Computed values

GaB₂As₃ (P3m1, trigonal) by PET-MAD-S 1.6 (machine-learned potential) -> average volume per atom 16 A^3/atom
hafnium silicate (F4̄3m, cubic) by DFT (PBEsol) -> mean electronic dielectric constant ε_∞ 2.243, n_∞ (orientational average) 1.498, refractive index difference n_e − n_o 0.000 [experiment: HfSiO4 (phase not stated): electronic permittivity 3.8]